Computed values

We ran DFT-r2SCAN on GaIn3As2Sb2 in Cm, #8 (+1.2% (010) biaxial strain) and found that its maximum first-shell In–neighbour separation r_max is 2.868 Å and its ε_zz (z normal to the (010) plane) is -0.735 %.

When InSc2Y3N6 in Cm, #8 (+2% (001) biaxial strain) is calculated with DFT-PBEsol, the maximum first-shell In–neighbour separation r_max is 2.598 Å and the ε_zz (z normal to the (001) plane) is -1.156 %.

We ran DFT-PBEsol on In8SeS4Te3 in Cmm2, #35 (-0.75% uniaxial deformation along [001]) and found that its maximum first-shell In–neighbour separation r_max is 4.235 Å and its ⟨ε_⊥⟩ is 0.152 %.

When In2O3 in C2/m (+0.5% uniaxial strain along [001]) is calculated with DFT-PBEsol, the maximum first-shell In–neighbour separation r_max is 2.313 Å and the ⟨ε_⊥⟩ is -0.187 %.